First-principles data

With r2SCAN+rVV10, we obtain for the band of the Si-H stretch of SiH bonded to three Si (2 modes per cell) at the reacting site after the step Si-H* + Si(nPr)Cl3 → Si-Si(nPr)Cl2* + HCl on Si(100)-(2×1) with the dangling bond of each dimer atom saturated by H (lateral cell size 1.2 nm²) (remark: not checked against measurements; this method's intensities are noisy on Si and Ge, and weak ones by twofold or more; the product may have lower forms) an infrared intensity (per cell, field normal to the surface) of 16 km/mol.